[r2SCAN on r2SCAN+rVV10 geometries] hydroxylated monoclinic HfO2(-111), with 2.3 terminal OH and 2.3 bridging OH per nm², surface Hf atom (bonded to 6 O, and to O of the adsorbate; 1.6 Å below the adsorbate-free surface's top heavy atom; one of 2 alike) beside the adsorbed product of the step O-H* + Ti(OiPr)4 → O-Ti(OiPr)3* + iPrOH, coverage 0.76 per nm² (remark: the product may have lower forms): net Bader charge of the hafnium atom in the ground state = 2.67 e, Q_Bader of Hf (final state, incl. core-hole charge) = 2.83 e